Computed values

Crystal	Space group	Case	Theory	Remark	Result
GaAs:C (F-43m, N_C = 6.9×10²⁰ cm⁻³, 3.12% of Ga sites)	-	neutral dopants in a periodic supercell, undoped r2SCAN lattice parameters, without SOC	TASK on r2SCAN geometries	not checked against measurements	calculated E_g (undoped host) 1.550 eV
ScCu2 intermetallic	I4/mmm	r2SCAN-optimized geometry	HSE06 + Boltzmann transport with a constant mean free path	the same calculation in r2SCAN missed its lab check	ordinary Hall coefficient for B ∥ a and ω_cτ ≪ 1 at 295 K (R_H < 0 for electrons) -1.33 ×10⁻¹⁰ m³/C; low-field ordinary Hall coefficient R_H at 295 K for B ∥ c 2.51 ×10⁻¹⁰ m³/C; direction-averaged ordinary low-field Hall coefficient R_H at 295 K (negative for electrons) -0.051 ×10⁻¹⁰ m³/C